First-principles data

Calculations on a Cl atom (bonded to B) of intact adsorbed BCl2 on clean Cu(111) (at a coverage of 1.14/nm²) with r2SCAN ΔSCF on r2SCAN+rVV10 geometries (remark: not checked against measurements) yield a core-level Cl 2p3/2 binding-energy shift (relative to Cl bonded to H in gaseous HCl, after adding the adsorbate-free surface's work function) of -3.48 eV, an initial-state part of the Cl 2p3/2 shift (relative to Cl bonded to H in gaseous HCl, after adding the adsorbate-free surface's work function) of 0.42 eV and a final-state (screening) part of the Cl 2p3/2 shift (relative to Cl bonded to H in gaseous HCl, after adding the adsorbate-free surface's work function) of -3.90 eV.
With r2SCAN ΔSCF on r2SCAN+rVV10 geometries, we obtain for a Cl atom (bonded to Zr, and to 2 Ni of the surface) of intact adsorbed ZrCl4 on clean NiSi(010) slab (Miller indices referred to the Pnma cell with b shortest) (at a coverage of 0.89/nm²) (remark: not checked against measurements; the thin slab distorts; the surface is metastable, as it has a lower form; a bond of the surface opens) a core-level Cl 2p3/2 binding-energy shift (relative to Cl bonded to Zr in gaseous ZrCl4, after adding the adsorbate-free surface's work function) of -2.08 eV, an initial-state part of the Cl 2p3/2 shift (relative to Cl bonded to Zr in gaseous ZrCl4, after adding the adsorbate-free surface's work function) of 0.57 eV and a final-state (screening) part of the Cl 2p3/2 shift (relative to Cl bonded to Zr in gaseous ZrCl4, after adding the adsorbate-free surface's work function) of -2.65 eV.
With PBEsol ΔSCF on r2SCAN+rVV10 geometries, we obtain for a Cl atom (bonded to B, and to Rh of the surface; one of 3 alike) of intact adsorbed BCl3 on clean Rh(111) (at a coverage of 1.01/nm²) (remark: not checked against measurements; at best metastable, as a reacted form is lower) a core-level Cl 2p3/2 binding-energy shift (relative to Cl bonded to B in gaseous BCl3, after adding the adsorbate-free surface's work function) of -2.52 eV.
Calculations on a Cl atom (bonded to 3 Ru of the surface; one of 2 alike) of reacted Cl2 (split into 2 × Cl (on Ru)) on bare Ru(0001) (coverage 0.99 per nm²) with r2SCAN ΔSCF on r2SCAN+rVV10 geometries (remark: not checked against measurements; other products may be lower) yield a core-level Cl 2p3/2 binding-energy shift (relative to Cl bonded to Cl in gaseous Cl2, after adding the adsorbate-free surface's work function) of -4.04 eV, an initial-state part of the Cl 2p3/2 shift (relative to Cl bonded to Cl in gaseous Cl2, after adding the adsorbate-free surface's work function) of -0.20 eV and a final-state (screening) part of the Cl 2p3/2 shift (relative to Cl bonded to Cl in gaseous Cl2, after adding the adsorbate-free surface's work function) of -3.84 eV.